1. HfZrO4 [Pc], -0.5% uniaxial strain along [001]: DFT-PBE volume per atom 11.4 Å³/atom
2. ordered Cd0.5Hg0.5Se [No. 160]: PBE+D3(BJ) volume per atom 29.1 Å³/atom
3. GaInSeTe [No. 160], (0001) plane strained biaxially by -2%: SevenNet-0+D3(BJ) (machine-learned potential) volume per atom 28.6 Å³/atom
4. AlIn4ScN6 [No. 8], uniaxially strained by +2% along [100]: PET-MAD-S 1.6 (machine-learned potential) volume per atom 14.6 Å³/atom